## 4H-SiC in P6_3mc, zinc incorporated on the carbon sublattice (ZnC), 4H polytype, hexagonal (h) C site, charge +1, 3 unpaired electrons, no free-carrier scattering, 1e20 defects/cm³, averaged over directions
HSE06 (partly with r2SCAN force constants) + T-matrix and Boltzmann transport results
remark: the same calculation in r2SCAN missed its lab check on dopants that give free carriers; the defect's scattering is probably a little low; leaves out scattering by the defect's spin or reorientation; from a small supercell, whose images affect the defect strongly
κ_lat at room temperature with boundary scattering (L = 20 nm): 24.7 W m⁻¹ K⁻¹
κ_lat at room temperature with boundary scattering (L = 100 nm): 51.5 W m⁻¹ K⁻¹
κ_lat at room temperature with boundary scattering (L = 1000 nm): 85.8 W m⁻¹ K⁻¹

## AlN, bromine incorporated on the nitrogen sublattice (BrN), charge +2, no free-carrier scattering, 1e20 defects/cm³, averaged over directions
PBEsol (partly with r2SCAN force constants) + T-matrix and Boltzmann transport results
remark: the same calculation in r2SCAN missed its lab check on dopants that give free carriers; the defect's scattering is probably a little low
phonon thermal conductivity at room temperature with defect-induced force-constant changes but no mass difference: 170 W m⁻¹ K⁻¹

## β-Ga2O3 in C2/m, Si on Ga's site, tetrahedral Ga site, charge +1, no free-carrier scattering, 1e20 defects/cm³, averaged over directions
PBEsol (partly with r2SCAN force constants) + T-matrix and Boltzmann transport results
remark: the same calculation in r2SCAN missed its lab check on dopants that give free carriers; the defect's scattering is probably a little low
phonon thermal conductivity at room temperature with defect-induced force-constant changes but no mass difference: 15.5 W m⁻¹ K⁻¹